At the r²SCAN+rVV10 level, monolayer HfS2 on NiSi2(110) shows a unrelaxed work of separation of 0.344 J/m², a spacing of 3.14 Å, a work function of the contact of 4.96 eV and a change of vacuum level on adding the sheet of 0.247 eV.
According to r²SCAN+rVV10, single-layer MoSSe (Se side down) contacted by Ni (100) has a unrelaxed work of separation of 1.44 J/m², a spacing of 2.17 Å, a work function of the contact of 5.05 eV and a change of vacuum level on adding the sheet of 0.192 eV.